Calculated properties

## gas-phase abstraction Pt(MeCp)(CH3)3 + CF3 → Pt(cyclo[C(CH2)CHCHCHCH])(CH3)3 + CHF3
ωB97X-D3(BJ) results
reaction entropy at 298 K and 1 bar: -3.2 J/(mol K)
zero-point contribution to the reaction enthalpy: -0.8 kJ/mol

## Pd2Si (P-62m), Re on Pd's site, the lowest of the inequivalent sites
r²SCAN results
remark: not checked against measurements
solution energy (against bulk Re and bulk Pd): 2.22 eV

## bare Al(111), C atom (in CO; bonded to O, and to Al of the surface) of the adsorbed product of the step Ni(CO)4 → Ni(CO)3* + CO*, coverage 0.91 per nm²
PBEsol ΔSCF on r²SCAN+rVV10 geometries results
remark: its lab check passed, but had no case like this; the product may have lower forms
core-level C 1s binding energy (from the Fermi level, calibrated to one measured line): 285.77 eV

## a shorted capacitor of polar (Pca21) HfO2 (001) between Ti-ended TiN(111) electrodes, 8 cation planes thick, rock-salt TiN strained to fit the film, abrupt single-domain model, polarization counted from cubic fluorite, with 1/2 O removed and 1/2 N added for each outermost cation at its top interface, polarized away from the top interface
r²SCAN+rVV10 results
remark: not checked against measurements
shift of the top interface's electron barrier from the stoichiometric interface's: 0.40 eV

## bare (111)-oriented rhodium surface, ordered monolayer of the phosphonic acid C11H25O4P (R-PO(OH)2 → RPO3H* + ½ H2, R = 11-hydroxyundecyl), coverage 4.6 molecules nm⁻², 2 per surface cell
r²SCAN+rVV10 on rev-vdW-DF2 geometries results
remark: this kind of calculation missed its lab check; such changes were mostly too negative
change in work function on coating: -1.62 eV

## B20 ruthenium monosilicide, Li(i) defect
DD-RSH-CAM results
distance from the Li atom to its nearest neighbour, Si (charge +1): 2.03 Å
distance from the Li atom to its nearest neighbour, Si (charge 0): 2.04 Å

## Ta solute at the Σ9(221)[1-10] STGB in fcc Ir, solute swapped for an Ir atom 0.6 Å from the plane of the boundary, one per 0.89 nm² of boundary area
r²SCAN results
remark: this method missed its lab check
segregation energy from a substitutional site in bulk Ir (negative if bound): 0.50 eV

## hydrolytic cleavage of the silicon–germanium bond of the SiGe model compound SiH3-GeH3 facilitated by aqueous H3PO4, 1 M etchant, +3 explicit H2O, direct reaction, no adduct formed
LC-ωPBE-D3(BJ)/SMD//B3LYP-D4 results
remark: this method missed its lab check; the change with temperature is unreliable; ωB97M-V's barriers for Ge and SiGe are far above those from measured etch rates
log10 of the Eyring rate per bond in s⁻¹ (80 °C, 1 mol/L of etchant): -8.3
log10 of the Eyring rate per bond in s⁻¹ (160 °C, 1 mol/L of etchant): -6.1

## amorphous Ga-Zn-O with Ga:Zn = 5:1, Ga atom (bonded to 5 O; to 4 O without the defect; 3.84 Å from the defect) at an O vacancy holding one H (charge -1; as H on metal; the missing O was bonded to 2 Ga and 1 Zn; nearest metals Ga at 1.6 Å, Ga at 1.6 Å, Zn at 2.3 Å, Ga at 2.9 Å and Ga at 3.1 Å)
LAK on r²SCAN geometries results
remark: such values missed their lab check; a learned potential made the glass; metals trap two of the electrons
quadrupole coupling C_Q of ⁷¹Ga: 11.1 MHz

## Si–N bond cleavage in the silicon nitride cluster model Si(NH2)F2-NHSiH3 by HF with H3PO4 in aqueous solution, reactants plus 3 explicit H2O, preformed etchant complex conc. 1 M, associative mechanism
PBE0-D3(BJ)/SMD//B3LYP-D4 results
remark: this method missed its lab check
Gibbs energy of the fourth intermediate relative to the separated reactants (adduct, 25 °C): -24.1 kJ/mol
Gibbs energy of the fifth transition state relative to the separated reactants (Si-O forms, 25 °C): -11.9 kJ/mol
Gibbs energy of the fifth intermediate relative to the separated reactants (adduct, 25 °C): -76.3 kJ/mol
Gibbs energy of the sixth transition state relative to the separated reactants (Si-N breaks and H transfer, 25 °C): -32.1 kJ/mol
Gibbs energy of the product complex relative to the separated reactants (25 °C): -85.2 kJ/mol

## amorphous 2:1:2 indium-gallium-zinc oxide, Ga atom (bonded to 5 O; 3.66 Å from the defect) at an O vacancy (charge +2; the missing O was bonded to 2 In and 1 Zn; nearest metals In at 2.3 Å, Zn at 2.6 Å, Zn at 2.8 Å, In at 2.9 Å and Zn at 3.2 Å)
r²SCAN results
remark: not checked against measurements; a learned potential made the glass; without the cell's charged background, about 0.2 eV higher per unit of positive charge; with the core hole its sign may differ
initial-state Ga 1s binding-energy shift (relative to its element's mean in the defect-free film): 0.22 eV
initial-state Ga 1s binding-energy shift (relative to the same atom without the defect): 0.09 eV

## ordered In0.25Al0.75P (P-43m, No. 215), S(P) defect, ordered phase of the alloy, optimal growth conditions for incorporation, chemical potentials of -1.44 eV (S) and -0.55 eV (P) relative to their elemental references
r²SCAN with HSE06 band edges + a hydrogenic model with r²SCAN's band mass results
remark: not checked against measurements
formation energy with Fermi level at valence band top (charge 0): 1.42 eV

## reaction Ru(Me-amd)2(CO)2* → Ru(Me-amd)2(CO)* + CO* on Ru(0001) precovered with 5.0 CH3 per nm², 1.59 nm² cell, Me-amd: N,N'-dimethylacetamidinate
optB88-vdW//rev-vdW-DF2 results
remark: the same calculation in rev-vdW-DF2 missed its lab check on clean surfaces' barriers; any barrier to entering the layer is left out
energy of the transition state relative to the gas-phase reactant: -1.87 eV

## gaseous IrFCl2, name: dichlorofluoroiridium
binary-encounter-Bethe (BEB) theory on G0W0 levels//ωB97X-D3(BJ) results
remark: not checked against measurements
peak total electron-impact ionization cross section: 13.5 Å²
electron energy at the peak of the ionization cross section: 78 eV

## dangling bond on a germanium atom with two Ge and one O nearest neighbors, in the vicinity of the HfO2/Ge(001) interface, 0.4 Å into the Ge from interface 2, the lower (001) face of Ge against HfO2, total charge 0, reaction: Ge• + H2O → Ge-OH + H
HISS results
remark: one path at one site in one model; the start was held apart, and is no minimum; the released atom ends up bonded, not free; may include a change elsewhere in the stack; the path dips below its start; not checked against measurements
reaction energy (final less initial state): 0.42 eV

## 4H-SiC(0001), with one H on each top Si atom, band of the antisymmetric C-H stretch of CH3 bonded to N (the highest in wavenumber of 3 such; 3 modes per cell) at the reacting site after the step Si-H* + Hf(NMe2)4 → Si-Hf(NMe2)3* + HNMe2, 1.0 nm² cell
r²SCAN+rVV10 results
remark: the product may have lower forms
harmonic wavenumber of the band's lowest mode: 3110 cm-1
harmonic wavenumber of the band's highest mode: 3115 cm-1

## bixbyite In2O3 (Ia-3), Ga on In's site next to Mo on In's site, charge +3, on the In site with 6 O at 2.13 to 2.23 Å, atom: Ga with 5 O at 1.94 to 2.06 Å, part of the defect
r²SCAN results
Bader charge of Ga (ground state): 1.93 e

## gas-phase abstraction Ni(Me-amd)2 + CH3 → Ni(CH3NC(CH3)NCH2)(Me-amd) + CH4, Me-amd: N,N'-dimethylacetamidinate
transition-state theory with Eckart tunneling on r²SCAN-D4//ωB97X-D3(BJ) results
remark: not checked against measurements
log10 of the rate constant in cm³ molecule⁻¹ s⁻¹ (100 °C, high-pressure limit): -14.3
log10 of the rate constant in cm³ molecule⁻¹ s⁻¹ (200 °C, high-pressure limit): -14.0
log10 of the rate constant in cm³ molecule⁻¹ s⁻¹ (300 °C, high-pressure limit): -13.7
log10 of the rate constant in cm³ molecule⁻¹ s⁻¹ (400 °C, high-pressure limit): -13.6

## gas-phase dissociative electron attachment e⁻ + Sc(NH2)(OiPr)2 → Sc(NH2)(OiPr)⁻ + OiPr
r²SCAN-D4//ωB97X-D3(BJ) results
remark: not checked against measurements
thermochemical threshold energy at 0 K: 4.40 eV

## zinc oxide, Cu(Zn)–N(O), lowest-energy configuration for each charge state
HSE06 results
remark: not checked against measurements
lowest principal value of the elastic dipole (positive if it expands the crystal) (charge -1, Fermi level at the valence band top): -0.4 eV
middle principal value of the elastic dipole (positive if it expands the crystal) (charge -1, Fermi level at the valence band top): 0.9 eV
highest principal value of the elastic dipole (positive if it expands the crystal) (charge -1, Fermi level at the valence band top): 0.9 eV

## Ti3SiC2 (P63/mmc), Rh on C's site
optB86b-vdW on r²SCAN geometries results
remark: not checked against measurements
solution energy (against bulk Rh and diamond): 4.87 eV

## Co(acac)3 adsorbed on Co/Si-terminated CoSi(100) precovered with 5.1 Cl per nm², 1.56 nm² cell, acac: acetylacetonate
r²SCAN+rVV10//rev-vdW-DF2 results
remark: the same calculation in rev-vdW-DF2 missed its lab check on clean surfaces; the slab's lower magnetic state isn't used
adsorption energy (negative if bound): -0.73 eV

## reaction HfCl4(g) + 4 SiH2Cl2(g) → HfSi2(s) + 2 SiCl2(g) + 8 HCl(g), per HfCl4 consumed
RPBE//rev-vdW-DF2 results
remark: this method missed its lab check, putting depositions too far uphill
electronic reaction energy: 9.49 eV
reaction free energy with each gas at 1 bar (200 °C): 6.20 eV
reaction free energy with each gas at 1 bar (300 °C): 5.57 eV
reaction free energy with each gas at 1 bar (400 °C): 4.93 eV

## fluorinated (-111) facet of m-ZrO2 carrying 18.0 F per square nanometre, reaction ZrCl* + F* + HCl(g) → ZrCl2* + HF(g) at a top Zr atom (originally bonded to 6 F; already out on the surface, 6.4 Å from its lattice site), with surface reconstruction, 1.33 nm² surface cell
ωB97M-V//r²SCAN+rVV10 results
remark: not checked against measurements; the surface has many rebuilt forms, and lower ones may exist; the surface is metastable, as it has a lower form
reaction energy of the ligand's uptake: 0.26 eV

## single Y adatom on uncoated MgO(100)
HSE06+D3(BJ)//r²SCAN+rVV10 results
remark: the same calculation in r2SCAN+rVV10 missed its lab check on metal adatoms
adsorption energy from the free atom (negative if bound): -1.952 eV

## rhodium aluminide (Pm-3m, No. 221), random substitution of aluminum by titanium, concentration 12% on the aluminum sublattice, 6.1 per 100 sites overall
PBEsol results
density of states at the Fermi level: 0.39 states/(eV atom)

## zinc-blende InP (F-43m), C on In's site, charge -1, C relaxed off the site, no free-carrier scattering
r²SCAN + T-matrix and Boltzmann transport results
remark: this method missed its lab check on dopants that give free carriers; the defect's scattering is probably a little low; rough, as its electronic state depends on the k-points
lattice thermal conductivity at 300 K (1e17 defects/cm³): 63.8 W/(m K)
lattice thermal conductivity at 300 K (1e18 defects/cm³): 60.3 W/(m K)
lattice thermal conductivity at 300 K (1e19 defects/cm³): 42.9 W/(m K)
lattice thermal conductivity at 300 K (1e20 defects/cm³): 19.4 W/(m K)
lattice thermal conductivity at 300 K (1e21 defects/cm³): 8.03 W/(m K)

## amorphous 1:1:2 indium-gallium-zinc oxide, Ga atom (bonded to 4 O; to 5 O without the defect; 2.49 Å from the defect) at an O vacancy holding two H (charge 0; as two H on metals; the missing O was bonded to 1 In, 1 Ga and 2 Zn; nearest metals In at 2.1 Å, Zn at 2.1 Å, Zn at 2.1 Å, Ga at 2.5 Å and Zn at 3.4 Å)
r²SCAN results
remark: not checked against measurements; a learned potential made the glass; with the core hole its sign may differ
initial-state Ga 1s binding-energy shift (relative to its element's mean in the defect-free film): 0.55 eV
initial-state Ga 1s binding-energy shift (relative to the same atom without the defect): 0.13 eV

## gaseous RhCp(NCMe), name: (acetonitrile)(cyclopentadienyl)rhodium
binary-encounter-Bethe (BEB) theory on Hartree-Fock orbitals with an ωB97M-V threshold results
remark: not checked against measurements
peak total electron-impact ionization cross section: 21.8 Å²
electron energy at the peak of the ionization cross section: 78 eV

## amorphous 4:1:1 indium-gallium-zinc oxide, O atom (bonded to 3 In and 1 Zn; 2.96 Å from the defect) at an O vacancy (charge 0; the missing O was bonded to 3 In and 2 Zn; nearest metals In at 1.5 Å, In at 2.3 Å, In at 2.4 Å, Zn at 2.4 Å and Zn at 2.5 Å)
LAK on r²SCAN geometries results
remark: such values missed their lab check; a learned potential made the glass
quadrupole coupling C_Q of ¹⁷O: -1.84 MHz

## [RuO2(C6H6O7)(H2O)] dissolved in water, trigonal bipyramidal, triplet, ligand bound by 1 alcohol O and 1 carboxyl O, protonated at carboxyl O ×2; ligand, in any protonation state: citrate
B3LYP-D4/C-PCM with 12 explicit outer waters results
mean bond length from Ru to the ligand's alcohol O: 1.883 Å
mean bond length from Ru to the ligand's carboxyl O: 2.018 Å
mean bond length from Ru to oxo: 1.709 Å
mean bond length from Ru to water: 2.052 Å
number of hydrogen bonds donated to the outer waters: 4
number of hydrogen bonds accepted from the outer waters: 6

## C2H2 on the Al-terminated (10-11) surface of Ni2Al3
detailed balance with unit sticking on r²SCAN+rVV10//rev-vdW-DF2 results
remark: the same calculation in rev-vdW-DF2 missed its lab check on binding energies
log10 of the desorption rate constant in s⁻¹ (200 °C): -15.5
log10 of the desorption rate constant in s⁻¹ (300 °C): -9.8
log10 of the desorption rate constant in s⁻¹ (400 °C): -5.8